DFT results

Task: estimate the HSE06 on r2SCAN geometries result for F-43m ZnSe with [Sb_Se] = 1.4×10²¹ cm⁻³ (6.25% of Se sites) (neutral dopants in a periodic supercell, undoped r2SCAN lattice parameters, without SOC) (remark: not checked against measurements; its carriers are neither clearly free nor bound; the valence band edge is ill-defined).
Answer: calculated average minority-spin Sb p-level energy in the gap above the valence-band edge 0.42 eV, calculated E_min − E_VBM of the minority-spin Sb p in-gap band 0.23 eV, calculated top of the spin-minority Sb p states within the gap relative to the valence band maximum 0.57 eV, filling fraction of the minority-spin Sb p state in the bandgap 68 % and share on Sb of the minority-spin Sb p level in the gap 42 %